Calculations on As_Te (next to 3 Re) in MoRe3S4Te4 (R3m, rhombohedral) (substitution level 1/8) with r2SCAN (remark: doubtful: the average over energy may be far from the value at the Fermi level itself, and can even change the other way) yield a density of states within about 0.4 eV of the Fermi level of 0.220 states/eV per atom.